Computed values

1. NaTlBeCl4 [P21/m]: r2SCAN+rVV10 hole mass (normal to the ab plane) 0.76 m_e, hole mass (along b) 1.5 m_e, hole mass (along a) 1.6 m_e
2. Br6 F1 Li4 V1 [Cm, monoclinic]: r2SCAN+U+rVV10 hole mass (at 25° from [101]) 4.1 m_e, hole mass (along b) 12 m_e, hole mass (at 9° from [10−1]) 16 m_e
3. As2 Ga2 K2 O7 [P-3m1, trigonal]: DFT (r2SCAN) hole mass (in the ab plane) 11 m_e, hole mass (along c) 2.0 m_e
4. F4 Hg2 Pd1 [Immm, orthorhombic]: r2SCAN+rVV10 hole mass (along c) 0.45 m_e, hole mass (along b) 1.3 m_e, hole mass (along a) 7.1 m_e
5. B1 In1 Na2 S4 [I-4, tetragonal]: DFT (r2SCAN) hole mass (in the ab plane) 1.1 m_e, hole mass (along c) 0.47 m_e
6. Na1 Nd1 O8 S2 [P-1, triclinic]: DFT (r2SCAN) hole mass (at 6° from the normal to the ab plane) 3.7 m_e, hole mass (at 11° from [110]) 12 m_e, hole mass (at 17° from [1−10]) 45 m_e
7. chalcopyrite MgSnP₂: DFT (r2SCAN) hole mass (in the ab plane) 0.66 m_e, hole mass (along c) 0.56 m_e
8. C22H28I4N4O2PtS2 [P-1]: r2SCAN+rVV10 hole mass (at 11° from [110]) 0.74 m_e, hole mass (at 5° from [1−10]) 4.9 m_e
9. Ag2CdSiTe2Se2 [Fmm2]: r2SCAN+rVV10 hole mass (along a) 0.25 m_e, hole mass (along b) 1.4 m_e, hole mass (along c) 6.6 m_e
10. As1 Fr1 Mn1 [P4/nmm, tetragonal]: r2SCAN+rVV10 hole mass (in the ab plane) 0.61 m_e
11. I4 K1 Sb1 [C2/m, monoclinic]: r2SCAN+rVV10 hole mass (at 22° from [101]) 0.38 m_e, hole mass (along b) 1.0 m_e, hole mass (at 5° from [10−1]) 4.9 m_e
12. Ba2 Mo1 O6 Ti1 [I4/mmm, tetragonal]: r2SCAN+U hole mass (in the ab plane) 5.2 m_e, hole mass (along c) 2.8 m_e
13. Li3 Nd1 Se3 [R-3, rhombohedral]: DFT (r2SCAN) hole mass (in the ab plane) 1.8 m_e, hole mass (along c) 0.42 m_e
14. CdZnO2 [Cm]: DFT (r2SCAN) hole mass (along b) 0.62 m_e, hole mass (at 19° from [101]) 2.5 m_e
15. Am1 Br1 O5 Te2 [I4/mmm, tetragonal]: r2SCAN+rVV10 hole mass (in the ab plane) 1.9 m_e
16. Br1 Cl5 Cs2 Tc1 [I4mm, tetragonal]: r2SCAN+rVV10 hole mass (in the ab plane) 4.5 m_e, hole mass (along c) 16 m_e
17. Ra4CeMn3O12 [R-3m]: r2SCAN+U hole mass (in the ab plane) 3.7 m_e, hole mass (along c) 9.1 m_e
18. Bi1 O5 Ra2 Rb1 [Immm, orthorhombic]: DFT (r2SCAN) hole mass (along c) 2.5 m_e, hole mass (along a) 2.7 m_e, hole mass (along b) 6.4 m_e
19. SrCo2Fe(PO4)3 [Imma]: r2SCAN+U hole mass (along c) 2.1 m_e, hole mass (along a) 5.0 m_e
20. AgAl2Te3Br [Cm]: r2SCAN+rVV10 hole mass (along b) 0.25 m_e, hole mass (at 5° from c) 1.4 m_e, hole mass (at 5° from the normal to the bc plane) 13 m_e
21. ordered RbBr₀.₅Cl₀.₅ [R-3m, rhombohedral]: r2SCAN+rVV10 hole mass (in the ab plane) 4.0 m_e, hole mass (along c) 17 m_e
22. Cr1 Ga2 Mo1 O6 [C2/c, monoclinic]: r2SCAN+U hole mass (at 4° from c) 5.3 m_e, hole mass (at 4° from the normal to the bc plane) 13 m_e, hole mass (along b) 14 m_e
23. CaSnB2S6 [R-3]: DFT (r2SCAN) hole mass (in the ab plane) 0.77 m_e, hole mass (along c) 1.8 m_e
24. Au3 Cs1 Na2 Sb2 [R-3m, rhombohedral]: r2SCAN+rVV10 hole mass (in the ab plane) 0.16 m_e, hole mass (along c) 0.82 m_e
25. Co1 F6 Na2 Ni1 [P2₁/c, monoclinic]: r2SCAN+U hole mass (at 2° from the normal to the ab plane) 9.6 m_e, hole mass (at 2° from a) 14 m_e, hole mass (along b) 15 m_e
26. Al1 Ca4 Mn3 O10 [Pm, monoclinic]: r2SCAN+U hole mass (along b) 0.97 m_e, hole mass (at 2° from a) 3.1 m_e, hole mass (at 2° from the normal to the ab plane) 7.5 m_e
27. Li7 Np1 S6 [R3, rhombohedral]: DFT (r2SCAN) hole mass (in the ab plane) 4.2 m_e, hole mass (along c) 19 m_e
28. Ca2 In1 S4 [P-1, triclinic]: DFT (r2SCAN) hole mass (at 13° from b) 3.7 m_e, hole mass (at 13° from a) 8.8 m_e
29. C₂H₄O₆P₂Sn₂ [P2₁/c, monoclinic]: r2SCAN+rVV10 hole mass (along b) 1.6 m_e, hole mass (at 2° from the normal to the ab plane) 1.9 m_e, hole mass (at 2° from a) 5.3 m_e
30. Fe3 N5 Sr3 [P-1, triclinic]: DFT (r2SCAN) hole mass (at 20° from [1−1−1]) 1.7 m_e, hole mass (at 14° from [111]) 3.2 m_e, hole mass (at 20° from b) 3.9 m_e
31. NaScNb(PO4)3 [R3c]: DFT (r2SCAN) hole mass (in the ab plane) 2.2 m_e, hole mass (along c) 7.9 m_e
32. Br6 In1 Sc1 Sn1 [P312, trigonal]: r2SCAN+rVV10 hole mass (in the ab plane) 1.0 m_e, hole mass (along c) 3.3 m_e